PBEsol predicts that Sc3Cu2Zn (P4/mmm) has an average DOS within approximately ±0.2 eV of the Fermi level of 0.748 states/eV per atom, a Voigt–Reuss–Hill shear modulus of 46.88 GPa, an isotropic Young's modulus in the Voigt–Reuss–Hill (VRH) scheme of 120.4 GPa, an elastic constant C$_{11}$ of 138.3 GPa, an elastic constant C$_{12}$ of 70.10 GPa and an elastic constant C$_{13}$ of 71.69 GPa.
LDA predicts that Zr6CuIn (Pm-3) has an average DOS within approximately ±0.2 eV of the Fermi level of 0.837 states/eV per atom.
rSCAN predicts that LaFe$_{2}$Si (R$\bar{3}$m, no. 166) has an average DOS within approximately ±0.2 eV of the Fermi level of 0.733 states/eV per atom, an average electron speed at the Fermi level of 3.647 10⁵ m/s, a degree of spin polarisation around E$_{F}$ of -12.31 % and a largest local spin magnetic moment μ$_{spin}$ of 2.123 μ_B.
WC gives Sc$_{2}$SnTe$_{4}$ (Cmmm, no. 65) an average DOS within approximately ±0.2 eV of the Fermi level of 0.399 states/eV per atom.
HSE06 predicts that Hf$_{3}$AuCu$_{2}$ (P4/mmm, no. 123) has an average DOS within approximately ±0.2 eV of the Fermi level of 0.766 states/eV per atom.
PBEsol predicts that RhAg$_{4}$ (I4/m, no. 87) has an average DOS within approximately ±0.2 eV of the Fermi level of 0.480 states/eV per atom.
rev-vdW-DF2 gives Sn$_{2}$GePb$_{5}$ (Cmm2, no. 35) an average DOS within approximately ±0.2 eV of the Fermi level of 0.251 states/eV per atom.
LDA gives Ba$_{2}$CoGa (R3m, no. 160) (under uniaxial strain of +1% in the [11$\bar{2}$0] direction) an average DOS within approximately ±0.2 eV of the Fermi level of 1.098 states/eV per atom, a strain energy per atom of 0.007 meV per atom and an applied uniaxial stress (σ > 0 for tension) of 0.041 GPa.